Calculations on the initial uptake of (1,3-cyclohexadiene)(p-cymene)ruthenium with no inhibitor on clean Ru(0001) vs. amorphous Al<sub>2</sub>O<sub>3</sub> with 7.2 OH/nm² (precursor partial pressure 10 Pa) with transition-state theory on optB88-vdW//r2SCAN+rVV10 (no better than guessing on published processes) (remark: r2SCAN+rVV10 missed its lab check on sticking probabilities; first steps on ideal surfaces, not a film's selectivity; one patch of a glass that a learned potential made; the limits are for a further step that takes 1 s or no time; the slab has a lower form; this approach missed its lab check on selectivity; uptake on Al2O3 may be too low; uptake on Ru(0001) may be too high) yield a lower limit of log10 of the uptake rate on Ru(0001) over that on Al2O3 (150 °C) of 0.0, a lower limit of log10 of the uptake rate on Ru(0001) over that on Al2O3 (250 °C) of 2.7, a lower limit of log10 of the uptake rate on Ru(0001) over that on Al2O3 (350 °C) of 3.4, a upper limit of log10 of the uptake rate on Ru(0001) over that on Al2O3 (150 °C) of 11.4, a upper limit of log10 of the uptake rate on Ru(0001) over that on Al2O3 (250 °C) of 13.0 and a upper limit of log10 of the uptake rate on Ru(0001) over that on Al2O3 (350 °C) of 14.2.